Calculated properties

Task: estimate the LAK on r²SCAN geometries result for the nearest metal to an H on metal at interstitial H (charge -1) in reduced-density amorphous InGaZnO4 (ρ = 5.24 g cm⁻³) (remark: such values missed their lab check; a learned potential made the glass; some sites aren't minima in HSE06; some sites include a lasting rearrangement of the glass; most sites probably have a lower form).
Answer: size of the quadrupole coupling C_Q of ⁶⁷Zn (mean over 12 sites where that is Zn) 21.4 MHz, size of the quadrupole coupling C_Q of ⁶⁷Zn (lowest of 12 sites where that is Zn) 8.6 MHz, size of the quadrupole coupling C_Q of ⁶⁷Zn (highest of 12 sites where that is Zn) 38.7 MHz and scatter (1σ) of the size of the quadrupole coupling C_Q of ⁶⁷Zn (over 12 sites where that is Zn) 9.2 MHz